Computed values

At the r²SCAN + T-matrix and Boltzmann transport level, a Se substitutional in Si-I (q = +1, S = 1/2, n_def = 1 × 10²⁰ cm⁻³, no scattering by free electrons or holes) (remark: this method missed its lab check on dopants that give free carriers; leaves out scattering by the defect's spin or reorientation) shows a κ_L at 200 K of 103 W/m·K, a κ_L at 400 K of 56.9 W/m·K and a κ_L at 600 K of 40.3 W/m·K.

According to r²SCAN + T-matrix and Boltzmann transport, a vacancy on As's site in zinc-blende InAs (space group F-43m) (charge +3, no free-carrier scattering, 1e20 defects/cm³) (remark: this method missed its lab check on dopants that give free carriers; the defect's scattering is probably a little low; the host's gap nearly or wholly closes in this functional; a lower structure may have been missed; this charge state may not be the stable one) has a κ_L at 200 K of 10.9 W/m·K, a κ_L at 400 K of 6.69 W/m·K and a κ_L at 600 K of 4.90 W/m·K.

According to HSE06 (partly with r²SCAN force constants) + T-matrix and Boltzmann transport, a B substitutional on Hf in monoclinic HfO2 (space group P21/c) (orientationally averaged, 1×10²⁰ cm⁻³ defects in the -1 charge state, B displaced on relaxation into an interstitial–vacancy-like pair, without phonon–carrier scattering) (remark: the same calculation in r2SCAN missed its lab check on dopants that give free carriers; the defect's scattering is probably a little low; the host's anharmonic force constants fit less well than usual) has a κ_L at 200 K of 13.9 W/m·K, a κ_L at 400 K of 7.75 W/m·K and a κ_L at 600 K of 5.57 W/m·K.

According to r²SCAN + T-matrix and Boltzmann transport, Sn on C's site in 4H-SiC (space group P63mc) (4H polytype, hexagonal (h) C site, neutral, 1e20 defects/cm³, averaged over directions) (remark: this method missed its lab check) has a κ_L at 200 K of 214 W/m·K, a κ_L at 400 K of 113 W/m·K and a κ_L at 600 K of 80.9 W/m·K.

At the PBEsol (partly with r²SCAN force constants) + T-matrix and Boltzmann transport level, Ba on C's site in C (space group Fd-3m) (neutral, 1e20 defects/cm³) (remark: the same calculation in r2SCAN missed its lab check; from a small supercell, whose images affect the defect strongly) shows a κ_L at 200 K of 519 W/m·K, a κ_L at 400 K of 344 W/m·K and a κ_L at 600 K of 315 W/m·K.

According to PBEsol (partly with r²SCAN force constants) + T-matrix and Boltzmann transport, a H substitutional on P in cubic GaP (1×10²⁰ cm⁻³ defects in the +2 charge state, H displaced from the lattice site on relaxation, without phonon–carrier scattering) (remark: the same calculation in r2SCAN missed its lab check on dopants that give free carriers; the defect's scattering is probably a little low; rough, as an atom is too loosely held to be harmonic) has a κ_L at 200 K of 26.8 W/m·K, a κ_L at 400 K of 16.5 W/m·K and a κ_L at 600 K of 12.3 W/m·K.

According to r²SCAN + T-matrix and Boltzmann transport, a P substitutional on N in wurtzite GaN (charge state 0, defect concentration 1×10²⁰ cm⁻³, orientational average) (remark: this method missed its lab check) has a κ_L at 200 K of 256 W/m·K, a κ_L at 400 K of 123 W/m·K and a κ_L at 600 K of 83.4 W/m·K.

At the r²SCAN + T-matrix and Boltzmann transport level, an Ag substitutional on Mg in rocksalt MgO (defect charge -1, concentration 1e20 cm⁻³, carrier-phonon scattering not included) (remark: this method missed its lab check on dopants that give free carriers; the defect's scattering is probably a little low) shows a κ_L at 200 K of 55.8 W/m·K, a κ_L at 400 K of 30.5 W/m·K and a κ_L at 600 K of 20.4 W/m·K.